Simulation summary

With HISS, we obtain for an interface-adjacent O vacancy in the Al₂O₃/In₀.₅Ga₀.₅As(001) heterostructure with a cation-terminated In₀.₅Ga₀.₅As surface (3.3 Å into the amorphous Al2O3 from interface 2, the lower cation-terminated (001) face of In0.5Ga0.5As against Al2O3, at a site bonded to 3 Al) (remark: one site in one model; a metastable level in HSE06; the same calculation in HSE06 missed its lab check) a transition level above valence band of In0.5Ga0.5As (+1/0) of 0.66 eV.